Calculated properties

Compound & System & Functional & Total net spin on boron atoms [electrons] & Total net spin on carbon atoms [electrons] & Total net spin on silicon atoms [electrons] \\
\hline
4H-SiC & B–C complex (B_Si–C_i), 4H phase, S = 1/2 center at the Si h site, net charge 0 e, local symmetry close to Cs & HSE & -0.01 & 0.79 & 0.22 \\